First-principles data

We ran r²SCAN on Cu1 Ge1 Si2 Sr2 (space group Fmmm) and found that its plasma energy in r2SCAN is 1.73 eV, its resistivity at 300 K of a square wire 8 nm wide in r2SCAN is 89.4 μΩ cm, its phonon-limited resistivity at 77 K by Ziman's formula in r2SCAN is 6.32 μΩ cm, its Drude lifetime of the electrons at 300 K in r2SCAN is 35.5 fs, its rise of the phonon-limited resistivity with temperature at 300 K is 0.377 % per K and its ratio of the highest to the lowest resistivity by direction in r2SCAN is 2.81.
We ran r²SCAN+rVV10 on Cr1 P1 S3 (space group C2/m) and found that its volume is 19 Å³/atom.
We ran r²SCAN+rVV10 on a Ba1 S3 Te1(111) slab (space group Pnma) and found that its surface energy is 0.4 J/m2.
When Ir6 O18 Sr5 (space group Im-3) is calculated with r²SCAN, the width of the hyperbolic range of photon energy is 0.00 eV, the chroma C* is 13, the lightness L* is 48, the redness a* is -6, the yellowness b* is -11 and the least plasma energy over polarisations is 0.84 eV.
When Cu2 Mo1 O5 (space group C2/m) (temperature: 300) is calculated with HSE (remark: without scattering by spins), the lattice thermal conductivity in its best direction at 300 K by the Boltzmann equation in HSE06 is 2.74 W/(m K), the mean lattice thermal conductivity with one isotope of each element at 300 K by the Boltzmann equation in HSE06 is 1.60 W/(m K), the lattice thermal conductivity along a at 300 K by the Boltzmann equation in HSE06 is 1.74 W/(m K), the lattice thermal conductivity along b at 300 K by the Boltzmann equation in HSE06 is 1.17 W/(m K) and the lattice thermal conductivity along c at 300 K by the Boltzmann equation in HSE06 is 1.00 W/(m K).
We ran r²SCAN+U on goldmanite (Ca3V2Si3O12) and found that its shear modulus is 79 GPa and its Young's modulus is 202 GPa.
We ran phonons alone in PBEsol, at 300 K on LiCu2Si (space group Fm-3m) and found that its mean free path of electrons at 300 K is 18.7 nm.
When ilmenite-type CaSnO3 (temperature: 300) is calculated with r²SCAN, the lattice thermal conductivity along c at 300 K by the Boltzmann equation in r2SCAN is 9.51 W/(m K). As measured, CaSnO3 (Pnma) has a thermal conductivity of 0.0302 W/(cm K) (ceramic, 317.9 K, sample density 5.08 g/cm3, water absorption 0.57%, longitudinal heat flow).